Calculated properties

orthorhombic Zr7TiC2N2 (Imm2) was studied in OFR2, where its electronic density of states near the Fermi level (within about 0.4 eV) equals 0.609 states/eV per atom and its ΔE_mix vs. Cmmm Zr4CN and Cmmm Ti4CN equals 26.16 meV atom⁻¹.
Within HSE06, Pt2Ag3Au3 (Fmmm) is found to have an electronic density of states near the Fermi level (within about 0.4 eV) of 0.258 states/eV per atom, a G_VRH of 41.42 GPa, a Young's modulus (Voigt–Reuss–Hill average) of 113.6 GPa, a highest zone-center phonon frequency of the computed cell of 176.7 cm⁻¹, a Poisson's ratio ν_H in the Hill approximation of 0.372 and a speed of sound (longitudinal, polycrystalline) of 3.552 km/s.
trigonal TiMoCN (P31m) (cell parameters taken from HfMoCN) was studied in TASK, where its electronic density of states near the Fermi level (within about 0.4 eV) equals 0.447 states/eV per atom.
orthorhombic MgMnPt2 (Pmmm) (ε_[110] = +0.75%, uniaxial) was studied in r2SCAN, where its electronic density of states near the Fermi level (within about 0.4 eV) equals 0.281 states/eV per atom, its highest zone-center phonon frequency of the computed cell equals 299.9 cm⁻¹, its maximum local spin moment equals 4.214 Bohr magnetons, its elastic strain energy equals 0.340 meV atom⁻¹ and its applied uniaxial stress (σ > 0 for tension) equals 1.089 GPa.
Within vdW-DF-cx, triclinic Co3Nb2O8 (P-1) is found to have an electronic density of states near the Fermi level (within about 0.4 eV) of 0.615 states/eV per atom, a spin polarization around the Fermi energy of -96.55 % and a maximum local spin moment of 2.536 Bohr magnetons.
orthorhombic BaRh2GeAs (Fmm2) was studied in revTPSS, where its electronic density of states near the Fermi level (within about 0.4 eV) equals 0.498 states/eV per atom.
Within PBEsol, rhombohedral MgMn2Zn4O7 (R3m) (remark: not the ground state) is found to have an electronic density of states near the Fermi level (within about 0.4 eV) of 0.097 states/eV per atom, a spin polarization around the Fermi energy of 74.29 % and a maximum local spin moment of 3.996 Bohr magnetons.
Within rVV10, monoclinic ZrGe3S2Se6 (Pm) is found to have an electronic density of states near the Fermi level (within about 0.4 eV) of 0.365 states/eV per atom, a G_VRH of 11.58 GPa, a Young's modulus (Voigt–Reuss–Hill average) of 30.65 GPa and a Poisson's ratio ν_H in the Hill approximation of 0.323.
Within SCAN, A15 V3Au (Pm-3n) is found to have an electronic density of states near the Fermi level (within about 0.4 eV) of 1.292 states/eV per atom.
Within HSE06, hexagonal Zr5MoN6 (P-6m2) is found to have an electronic density of states near the Fermi level (within about 0.4 eV) of 0.317 states/eV per atom.
Within OFR2, CrW2Ni9 (P-3m1) is found to have an electronic density of states near the Fermi level (within about 0.4 eV) of 1.089 states/eV per atom, a spin polarization around the Fermi energy of 32.52 % and a maximum local spin moment of 3.200 Bohr magnetons.
trigonal YSc5N6 (P-3m1) was studied in LDA, where its electronic density of states near the Fermi level (within about 0.4 eV) equals 0.048 states/eV per atom.
trigonal TiTa5C6 (P-3m1) was studied in HSE06, where its electronic density of states near the Fermi level (within about 0.4 eV) equals 0.250 states/eV per atom.
SrAgIn (Imm2) was studied in N12, where its electronic density of states near the Fermi level (within about 0.4 eV) equals 0.553 states/eV per atom.
Within PBEsol+D3(BJ), triclinic Ga4AlInN2As4 (P1) is found to have an electronic density of states near the Fermi level (within about 0.4 eV) of 0.057 states/eV per atom.
tetragonal ZrTiClF5 (I4mm) was studied in PBEsol (remark: not the ground state), where its electronic density of states near the Fermi level (within about 0.4 eV) equals 0.437 states/eV per atom, its spin polarization around the Fermi energy equals 85.27 %, its highest zone-center phonon frequency of the computed cell equals 510.4 cm⁻¹ and its maximum local spin moment equals 1.177 Bohr magnetons.